Simulation summary

Q: What does HSE06 give for Sn substituting for Ga (site 2 of 4) in InGa4AlP6 (Pmm2) (1 in 8)?
A: The calculated largest gap near E_F is 1.856 eV and the calculated electronic gap between occupied and empty levels is 0.000 eV.

Q: What does M06-2X give for Ca2Sb2O7 (No. 74)?
A: The calculated largest gap near E_F is 7.254 eV and the calculated electronic gap between occupied and empty levels is 7.254 eV.
In experiments on it, the band gap is 4.02 eV.

Q: What does HSE06+D3(BJ) give for Ga8Te4Se3S (No. 1)?
A: The calculated largest gap near E_F is 0.841 eV and the calculated electronic gap between occupied and empty levels is 0.841 eV.

Q: What does HSE06 give for Re substituting for Ge in half-Heusler TiPtGe (F-43m) (1 in 8)?
A: The calculated largest gap near E_F is 0.431 eV, the calculated electronic gap between occupied and empty levels is 0.000 eV, the total spin moment per cell is 1 μ_B and the maximum atom-resolved spin moment is 0.663 μ_B.

Task: estimate the HSE06 result for C on the N site (site 2 of 2) in IrN2 (No. 14) (1 out of 24).
Answer: calculated largest gap near E_F 0.643 eV and calculated electronic gap between occupied and empty levels 0.000 eV

Task: estimate the r2SCAN0 result for Bi on the Si site in SiS2 (No. 14) (1 out of 12).
Answer: calculated largest gap near E_F 2.350 eV, calculated electronic gap between occupied and empty levels 1.943 eV, total spin moment per cell 1 μ_B and maximum atom-resolved spin moment 0.246 μ_B

Task: estimate the B1WC result for SrCaSb (I4/mmm).
Answer: calculated largest gap near E_F 0.884 eV and calculated electronic gap between occupied and empty levels 0.884 eV

Task: estimate the r2SCAN result for InMn2GaO6 (No. 146).
Answer: calculated largest gap near E_F 0.792 eV and calculated electronic gap between occupied and empty levels 0.536 eV

Q: What does HSE06 give for Bi on the Sn site in AgCuHgSnS4 (No. 82) (1 out of 4)?
A: The calculated largest gap near E_F is 0.649 eV and the calculated electronic gap between occupied and empty levels is 0.000 eV.

Q: What does HSE03 give for Ca2AlGeP (No. 11)?
A: The calculated largest gap near E_F is 0.324 eV and the calculated electronic gap between occupied and empty levels is 0.324 eV.

Task: estimate the HSE06+D3(BJ) result for ZrI3 (No. 193).
Answer: calculated largest gap near E_F 0.569 eV and calculated electronic gap between occupied and empty levels 0.000 eV

Q: What does mBEEF give for neutral H at an interstitial site in SnGe2STe2 (No. 6) (cell size N_atoms = 24)?
A: The calculated largest gap near E_F is 0.861 eV and the calculated electronic gap between occupied and empty levels is 0.000 eV.